Calculated properties

Q: What does B2GP-PLYP-D3(BJ)//ωB97X-D3(BJ) give for Ru(PF₃)₅ → Ru(PF₃)₄ + PF₃ (gas phase) (remark: not checked against measurements)?
A: The energy required to break the bond at T = 0 K is 2.05 eV.

Q: What does PBE0-D3(BJ)//ωB97X-D3(BJ) give for the gas-phase dissociation TeH(hmds) → Te(hmds) + H (hmds: bis(trimethylsilyl)amido) (remark: not checked against measurements)?
A: The energy required to break the bond at T = 0 K is 2.49 eV.